DFT results

When the bcc Mo(001) / 28.5 O atoms per nm² / bcc Mo(001) junction (listed from the bottom up, close-packed rows parallel) is calculated with r²SCAN + Landauer transport (remark: this method missed its lab check on sharp joins of pure metals; an idealized interface; a lower structure may exist), the ASR (area-specific resistance) is 10.6 fΩ m², the 1 − T̄ (T̄ = mean electron transmission probability) is 92.9 % and the Landauer–Büttiker conductance per unit area is 0.08773 ×10¹⁵ S/m².